tetragonal EuPtAgGe2 in I-4m2 | hybrid DFT (HSE06) (remark: not the ground state) | magnetic moment 1.43 μB/atom
tetragonal Rb2MnSnS4 in I-42m | N12 | magnetic moment 0.00 μB/atom
Ta2V2WFe in P4mm | PBEsol+SOC | magnetic moment 0.04 μB/atom
orthorhombic NiFe3 in Pmmm | DFT (r2SCAN) | magnetic moment 2.32 μB/atom
orthorhombic Co3NiCu2In2 in Fmmm | DFT (PBEsol) | magnetic moment 0.41 μB/atom
CoPt5Ni2 in I4/mmm | DFT (PBEsol) | magnetic moment 0.60 μB/atom
orthorhombic IrPt2Ni in Pmmm | DFT (LDA) | magnetic moment 0.00 μB/atom
tetragonal Fe2Ni3Pt in P4/mmm | rev-vdW-DF2 | magnetic moment 1.22 μB/atom
PrFe2 in Fd-3m | hybrid DFT (HSE06) (remark: doubtful: the run may have ended in a false, metastable or unconverged electronic or spin state) | magnetic moment 1.42 μB/atom
monoclinic Co3NCl2I in Pm | hybrid DFT (HSE06) | magnetic moment 0.71 μB/atom
rhombohedral Ti3Mg2 in R-3m, -2.4% biaxial strain parallel to (0001), zero out-of-plane strain | WC | magnetic moment 0.36 μB/atom
cubic Co2FeAl in Fm-3m, -1.2% [001] uniaxial strain | DFT (PBEsol) | magnetic moment 1.23 μB/atom [expt.: unstrained Co2FeAl (Heusler, Fm-3m): saturation moment per atom 1.24 μB]
cubic VPd3 in Pm-3m, +0.75% [111] uniaxial strain | HISS (remark: not the ground state; doubtful) | magnetic moment 0.79 μB/atom
ScRhNi2 in P4/mmm | GAM | magnetic moment 0.27 μB/atom
rhombohedral FeCo4 in R-3m | PBEsol+SOC | magnetic moment 1.80 μB/atom [expt.: Fe0.2Co0.8 (alloy): saturation moment per atom 1.95 μB]
hexagonal VWSe2Te2 in P-6m2 | vdW-DF-cx | magnetic moment 0.16 μB/atom
VAu2 in Cmcm | rev-vdW-DF2 | magnetic moment 0.00 μB/atom
trigonal vanadium ditelluride in P-3m1 | DFT (LDA) | magnetic moment 0.00 μB/atom
orthorhombic Zr6Cr3CuIr2 in Cmmm | DFT (r2SCAN) | magnetic moment 0.33 μB/atom
monoclinic K2GaCoO4 in Pm | DFT (r2SCAN) | magnetic moment 0.00 μB/atom
NiPt5Fe2 in I4/mmm | r²SCAN+rVV10 | magnetic moment 1.23 μB/atom
rhombohedral molybdenum trifluoride in R-3c | mBEEF (remark: not the ground state) | magnetic moment 0.75 μB/atom
tetragonal Ni8Ga in I4/mmm | DFT (PBEsol) | magnetic moment 0.34 μB/atom
orthorhombic Sc2Co2MnRuGe4 in C222 | SCAN (remark: not the ground state) | magnetic moment 0.40 μB/atom
rhombohedral CsRhF6 in R-3 | HISS | magnetic moment 0.25 μB/atom
monoclinic Ni2MnCu in C2/c | MVS (remark: not the ground state) | magnetic moment 1.27 μB/atom
tetragonal Cu2InCoSe4 in I-42m | hybrid DFT (HSE06) | magnetic moment 0.25 μB/atom
trigonal VReS3Te in P3m1, at the lattice parameters of MoReS3Te | r²SCAN+D3(BJ) | magnetic moment 0.21 μB/atom
tetragonal Ba3Ti2S6 in I4/mmm | optPBE-vdW | magnetic moment 0.07 μB/atom
cubic vanadium disulfide in Pa-3, at the lattice parameters of MnS2 | TM | magnetic moment 1.00 μB/atom
Ni2SiO4 in Fd-3m, +0.8% biaxial strain in the (110) plane | hybrid DFT (HSE06) | magnetic moment 0.57 μB/atom
half-Heusler ErPtBi, at the lattice parameters of ErPtSb | DFT (LDA) | magnetic moment 0.94 μB/atom